1. tetragonal zirconium(IV) silicate [I41/amd, tetragonal], nitrogen atom occupying an oxygen lattice site paired with a fluorine atom occupying an oxygen lattice site: PBE0 (remark: F_O–N_O(+5) may not be converged; the host may rearrange around F_O–N_O(+5)) transition level ε(5+/2+) measured from the VBM 1.28 eV
2. monoclinic Bi6MgO8(SO4)2 [C2, monoclinic], lithium atom occupying a magnesium lattice site: r2SCAN with HSE06 band edges transition level ε(0/−) measured from the VBM 0.94 eV, transition level ε(0/−) measured down from the CBM 3.36 eV
3. hexagonal Ba3(BO3)As [P63/mmc, hexagonal], missing oxygen atom: DD-RSH-CAM (remark: further charges may be stable) transition level ε(2+/+) measured from the VBM 0.69 eV, transition level ε(2+/+) measured down from the CBM 2.18 eV, transition level ε(+/0) measured from the VBM 1.28 eV, transition level ε(+/0) measured down from the CBM 1.59 eV
4. monoclinic GaAl3N4 [Cm, monoclinic], nitrogen antisite on the aluminum site, site 2a: 0.5 0 0.5: DFT-HSE06 (remark: further charges may be stable) transition level ε(−/2−) measured from the VBM 3.51 eV, transition level ε(−/2−) measured down from the CBM 1.38 eV, transition level ε(2−/3−) measured from the VBM 3.89 eV, transition level ε(2−/3−) measured down from the CBM 1.00 eV